First-principles data

## SrRuO₄ (space group I4₁/a, no. 88)
DFT (r2SCAN) results
electron mass (in the ab plane): 3.4 m_e
electron mass (along c): 9.6 m_e